Simulation summary

HSE06-D3(BJ) on r2SCAN+rVV10 geometries run on bilayer of α-In2Se3-type In2S3 (fourfold side down) in AbBcA AbBcA stacking, atomic planes listed from the bottom, A/B/C for anions and a/b/c for cations (remark: not checked against measurements; a layer's own planes slip at some shifts, so it may keep its form only by symmetry) finished: electrostatic potential step (vacuum above minus below) = -3390.3 mV
rev-vdW-DF2 run on WSSe-on-WSe2 heterobilayer in AbA CaC registry (S-W-Se with S at the interface), stacking order: bottom → top, anions: uppercase, in-plane lattices: strained to match (remark: not checked against measurements) finished: electrostatic potential step (vacuum above minus below) = 692.6 mV, interlayer shear mode of rigid layers = 14.7 cm-1, interlayer breathing mode of rigid layers = 26.6 cm-1
HSE06-D3(BJ) on r2SCAN+rVV10 geometries run on parallel heterobilayer of HfSe2 on ZrSe2 with AbC AbC stacking, stacking order: bottom → top, anions: uppercase, in-plane lattices: strained to match (remark: not checked against measurements) finished: electrostatic potential step (vacuum above minus below) = 30.9 mV
rev-vdW-DF2 run on bilayer of α-In2Se3-type Ga2S3 (fourfold side down) in AbBcA AbBcA stacking, atomic planes listed from the bottom, A/B/C for anions and a/b/c for cations (remark: not checked against measurements) finished: electrostatic potential step (vacuum above minus below) = -2779.6 mV